Calculated properties

CdSbO2F (P21/m), +1% biaxial strain in the (100) plane by rVV10 => softest optical mode frequency at q = 0 (negative if unstable) -41.48 cm^-1
HgZn4SeTe4 (Cm), -0.75% biaxial strain in the (001) plane by HSE06 => softest optical mode frequency at q = 0 (negative if unstable) 28.73 cm^-1